Computed values

HAsO2 [Pca21] was studied in r²SCAN+D4, where its formation energy from the elements equals -1.18 eV atom⁻¹. Within r²SCAN+rVV10, Ge$_{2}$SiO$_{4}$(BO$_{3}$) [P1] is found to have a formation energy from the elements of -2.20 eV atom⁻¹. Within r²SCAN+rVV10, Na$_{2}$TlInTe$_{4}$ [I$\bar{4}$2m] is found to have a formation energy from the elements of -0.62 eV atom⁻¹. BaGaH5 [P63mc] was studied in r2SCAN, where its formation energy from the elements equals -0.25 eV atom⁻¹. Within rev-vdW-DF2, SnICl [P2$_{1}$/c] is found to have a formation energy from the elements of -0.85 eV atom⁻¹. Sc$_{2}$Mg [P6/mmm] was studied in r2SCAN, where its formation energy from the elements equals 0.12 eV atom⁻¹. Within r²SCAN+rVV10, GaO [Imm2] is found to have a formation energy from the elements of -1.75 eV atom⁻¹. Sr14C38P7 [P-3] was studied in r²SCAN+rVV10, where its formation energy from the elements equals -0.43 eV atom⁻¹. Within r²SCAN+rVV10, NaSrP [P4/nmm] is found to have a formation energy from the elements of -0.97 eV atom⁻¹. Within r²SCAN+D4, TaO$_{2}$(OH) [Ima2] is found to have a formation energy from the elements of -2.48 eV atom⁻¹. Within PBE, CaYPd [Pnma] is found to have a formation energy from the elements of -0.58 eV atom⁻¹. Ba$_{2}$CuPO [P6$_{3}$/mmc] was studied in r2SCAN, where its formation energy from the elements equals -1.61 eV atom⁻¹. KCu$_{2}$S$_{2}$ [Pnma] was studied in r²SCAN+rVV10, where its formation energy from the elements equals -0.67 eV atom⁻¹. Within r2SCAN, SrAuSn3 [I4mm] is found to have a formation energy from the elements of -0.44 eV atom⁻¹. Experimentally, PbS (galena, Fm-3m) has a formation enthalpy of -98.3 kJ/mol (298.15 K). lead sulfide (PbS) [P6$_{3}$/mmc] was studied in r2SCAN, where its formation energy from the elements equals -0.60 eV atom⁻¹. Within r2SCAN, perovskite thallium manganese fluoride is found to have a formation energy from the elements of -2.54 eV atom⁻¹. Within r²SCAN+rVV10, (NO$_{2}$)ClF$_{6}$ [Cmmm] is found to have a formation energy from the elements of -0.60 eV atom⁻¹. ThTe [Pm-3m] was studied in PBEsol, where its formation energy from the elements equals -1.15 eV atom⁻¹. Within r2SCAN, Sc2RuOs [Fm-3m] is found to have a formation energy from the elements of -0.45 eV atom⁻¹. YIn2 [Cmmm] was studied in r2SCAN, where its formation energy from the elements equals -0.57 eV atom⁻¹. Rb$_{2}$Ca$_{2}$TeO$_{6}$ [C2/m] was studied in r2SCAN, where its formation energy from the elements equals -2.19 eV atom⁻¹. PdPt$_{4}$PbGe [P4/mmm] was studied in r2SCAN, where its formation energy from the elements equals -0.32 eV atom⁻¹. Within PBEsol, WBeB [P6$_{3}$/mmc] is found to have a formation energy from the elements of -0.31 eV atom⁻¹. Rb$_{2}$Ti$_{3}$O$_{7}$ [R$\bar{3}$m] was studied in PBEsol, where its formation energy from the elements equals -2.77 eV atom⁻¹.